Simulation summary

The (10-10) face of PtSeTe (P-3m1) (10.2 Å film) was studied in DFT (PBE) (remark: doubtful: it includes the strain energy of another functional's geometry), where its E_surf equals 0.45 J/m².